Calculated properties

## gaseous Al(tBu)3, name: tris(tert-butyl)aluminium
ωB97M-V//ωB97X-D3(BJ) results
Al 3p contribution to the orbital occupied by the extra electron at the optimized anion geometry: 68 %
Al 3s contribution to the orbital occupied by the extra electron at the optimized anion geometry: 12 %
C 2p contribution to the orbital occupied by the extra electron at the optimized anion geometry: 8 %
H 1s contribution to the orbital occupied by the extra electron at the optimized anion geometry: 4 %
contribution from outside the free atoms' occupied shells to the extra electron's orbital in the optimised anion: 4 %
root-mean-square radius of the excess electron's orbital at the optimized anion geometry: 2.3 Å